Simulation summary

Within HISS, a sulfur substitutional on selenium (S_Se) (site 2 of 5) in a sheet of W₂Mo₃Se₁₀ (1 in 20) (remark: doubtful) is found to have an electron affinity χ of 3.8 eV. Within hybrid DFT (HSE06), the (110) surface of KBaHgSb (F-43m) (5.8 Å film) is found to have an electron affinity χ of 1.9 eV. The (010) surface of La2ZnIrO6 (P21/c) (8.6 Å film) was studied in hybrid DFT (HSE06), where its electron affinity χ equals 3.8 eV. Within TASK, the (100) surface of YNbIr2Sb2 (Pmn21) (8.9 Å film) is found to have an electron affinity χ of 3.5 eV.